Simulation summary

* ZnTe (F-43m) with N replacing 1.56% of the Te atoms (2.8×10²⁰ cm⁻³), periodic array of neutral dopants, at the undoped r2SCAN+rVV10 lattice: DFT (r2SCAN) (remark: the same calculation in HSE06 missed its lab check) Δm*_opt/m*_opt due to SOC (undoped host, rigid bands, same p) 6 %
* BP (F-43m) with Be replacing 1.56% of the B atoms (6.7×10²⁰ cm⁻³), periodic array of neutral dopants, at the undoped r2SCAN lattice: DFT (r2SCAN) (remark: the same calculation in HSE06 missed its lab check) Δm*_opt/m*_opt due to SOC (undoped host, rigid bands, same p) 2 %